First-principles data

r²SCAN+rVV10 predicts that Mg9Zn2As4Te5 (space group I-4m2, No. 119) has a calculated electronic band gap of 1.2 eV.

r²SCAN+rVV10 predicts that Ba3GeO (space group Pnma, No. 62) has a volumetric mass density of 5.45 g/cm3, an energy relative to competing phases of -34 meV atom⁻¹ and a cohesive energy of the solid of 4.28 eV per atom.